{"formula": "Ga2Al3As4Sb", "sg": "Imm2", "case": "neutral Al vacancy (site 3 of 3), 30-atom cell", "xc": "r2SCAN+D4", "remark": "doubtful: the moment doesn't fit the electron count, so bands are partly filled on this k-mesh", "total magnetization of the cell [μ_B]": 1.874, "max. atomic spin moment ms [μ_B]": 0.239}
{"formula": "orthorhombic CdZn5O6", "sg": "C222", "case": "N-for-O substitution (NO) (next to 1 Cd and 3 Zn), 1 in 12", "xc": "r2SCAN+D4", "total magnetization of the cell [μ_B]": 1, "max. atomic spin moment ms [μ_B]": 0.542}
{"formula": "tetragonal TiNiAg", "sg": "I4mm", "case": "(110) facet, 6.7 Å film", "xc": "r²SCAN", "surface energy per unit area [J m⁻²]": 1.7}
{"formula": "hexagonal Ba5Ag3", "sg": "P63/mcm", "case": "Ca-for-Ba substitution (CaBa) (14-fold site), 1 in 20", "xc": "GAM", "density of states N(E) averaged over approximately EF ± 0.4 eV [states/eV per atom]": 0.999}
{"formula": "hexagonal LaNi3Si2", "sg": "P63/mmc", "xc": "GGA-PBEsol", "ΔEf [eV per atom]": -0.7}
{"formula": "Y3Au2Zn3", "case": "slab model of the (010) surface, about 10 Å thick (on the ordered crystal's own axes), with Gd for the outermost Y", "xc": "GGA-PBEsol", "density of states N(E) averaged over approximately EF ± 0.2 eV [states/eV per atom]": 1.028, "spin polarization ratio near the Fermi energy [%]": -10.05, "max. atomic spin moment ms [μ_B]": 6.992}
{"formula": "tetragonal CuAuSn", "sg": "I4/mmm", "case": "In-for-Au substitution (InAu), 1 in 10", "xc": "r²SCAN", "density of states N(E) averaged over approximately EF ± 0.4 eV [states/eV per atom]": 0.301}
{"formula": "orthorhombic YNiO3 (yttrium nickelate)", "sg": "Pnma", "case": "(100) facet, 11.0 Å film", "xc": "GGA-PBEsol", "magnetic moment per atom [μB per atom]": 0.0}
{"formula": "magnesium metasilicate post-perovskite", "case": "Ti-for-Mg substitution (TiMg), 1 in 10", "xc": "PBEsol+DMFT", "largest persistent d-electron local moment in the paramagnet [μ_B]": 1.925, "largest instantaneous d-shell magnetic moment [μ_B]": 2.042}
{"formula": "tetragonal BaSc2As2", "sg": "I4/mmm", "case": "(101) facet, 12.5 Å film", "xc": "GGA-PBEsol", "surface energy per unit area [J m⁻²]": 0.9}
{"formula": "hexagonal Ca2Cu3Al", "sg": "P63/mmc", "xc": "GGA-PBEsol", "ΔEf [eV per atom]": -0.2}
{"formula": "tetragonal ordered In0.25Ga0.25Al0.5N", "sg": "I-42m", "case": "neutral antisite Ga on the Al sublattice (GaAl), 32-atom cell", "xc": "HSE06", "theoretical maximum gap around the Fermi energy [eV]": 3.058, "theoretical ε(lowest unoccupied) − ε(highest occupied) [eV]": 3.058}
{"formula": "Ti2RhC", "sg": "R-3m", "xc": "HSE06", "density of states N(E) averaged over approximately EF ± 0.4 eV [states/eV per atom]": 0.477}
{"formula": "tetragonal RuPt14Pd", "sg": "P4/mmm", "case": "neutral Pt monovacancy (VPt) (site 1 of 5), 32-atom cell", "xc": "r²SCAN", "density of states N(E) averaged over approximately EF ± 0.4 eV [states/eV per atom]": 1.354}
{"formula": "trigonal K2Mg2Si2O7", "sg": "P-31m", "xc": "r2SCAN+rVV10", "V/N [Å³ per atom]": 11}
{"formula": "2H-molybdenum ditelluride", "sg": "P63/mmc", "case": "Se-for-Te substitution (SeTe), 2.78% Se", "xc": "RS-DDH", "theoretical maximum gap around the Fermi energy [eV]": 1.072, "theoretical ε(lowest unoccupied) − ε(highest occupied) [eV]": 1.072, "observed": "undoped MoTe2 (2H, P63/mmc): band gap = 1.0 eV"}
{"formula": "monoclinic In3GaNAs3", "sg": "Cm", "xc": "PET-OMat-S (machine-learned potential)", "V/N [Å³ per atom]": 24}
{"formula": "Pt2Si", "sg": "P31m", "case": "Ni substituting for Pt (11-fold site), 1 in 18", "xc": "r²SCAN", "remark": "doubtful: it includes the strain energy of another functional's geometry", "substitution energy [eV]": 0.3}
{"formula": "rhombohedral In6AlAs6Sb", "sg": "R3m", "case": "neutral As monovacancy (VAs) (site 2 of 6), 42-atom cell", "xc": "HSE06", "theoretical ε(lowest unoccupied) − ε(highest occupied) [eV]": 0.000}
{"formula": "monoclinic Zn6SeTe5", "sg": "Cm", "case": "neutral Te monovacancy (VTe) (site 5 of 5), 36-atom cell, from the pure elements", "xc": "GGA-PBEsol", "formation enthalpy [eV]": 3.0}
{"formula": "HgIn2S4", "sg": "I41/amd", "case": "neutral S interstitial, 28-atom cell, from the pure elements", "xc": "r2SCAN+D3(BJ)-ATM", "formation enthalpy [eV]": 1.5}
{"formula": "rhombohedral ordered Mg0.5Cd0.5S", "sg": "R3m", "case": "(11-20) facet, 8.1 Å film", "xc": "GGA-PBEsol", "E_vac − E_VBM [eV]": 6.2}
{"formula": "hexagonal NbAu2", "sg": "P6/mmm", "case": "Ti-for-Au substitution (TiAu), 1 in 18", "xc": "GGA-PBEsol", "density of states N(E) averaged over approximately EF ± 0.4 eV [states/eV per atom]": 0.573, "spin polarization ratio near the Fermi energy [%]": 2.78, "max. atomic spin moment ms [μ_B]": 0.370}
{"formula": "In4AlAs4Sb", "sg": "I-4m2", "case": "Cd substituting for Al, 1 in 5", "xc": "mBEEF", "remark": "doubtful: it includes the strain energy of another functional's geometry", "substitution energy [eV]": 1.1}